Calculations on a shorted capacitor of tetragonal (P4mm) PbZr0.5Ti0.5O3 (001) between Ni-ended NiAl(001) electrodes (17 cation planes thick, ending in PbO, ordered alloy, CsCl-type NiAl strained to fit the film, abrupt single-domain model, planes counted from the interface that the polarization points away from) with r2SCAN+rVV10 (remark: not checked against measurements) yield an out-of-plane polar cation-anion offset in cation plane 13 of 0.45 Å, an out-of-plane polar cation-anion offset in cation plane 14 of 0.34 Å, an out-of-plane polar cation-anion offset in cation plane 15 of 0.43 Å, an out-of-plane polar cation-anion offset in cation plane 16 of 0.36 Å and an out-of-plane polar cation-anion offset in cation plane 17 of 0.24 Å.

With r2SCAN+rVV10, we obtain for a metal-ferroelectric-metal stack of (001)-oriented P4mm BaTiO3 and Pt(001) electrodes at zero bias (17 cation planes thick, ending in TiO2, fcc Pt strained to fit the film, abrupt single-domain model, with Hf in place of all the outermost cations at its top interface, polarized toward the top interface, planes counted from the interface that the polarization points away from) (remark: not checked against measurements) an out-of-plane polar cation-anion offset in cation plane 13 of 0.15 Å, an out-of-plane polar cation-anion offset in cation plane 14 of 0.13 Å, an out-of-plane polar cation-anion offset in cation plane 15 of 0.15 Å, an out-of-plane polar cation-anion offset in cation plane 16 of 0.11 Å and an out-of-plane polar cation-anion offset in cation plane 17 of 0.34 Å.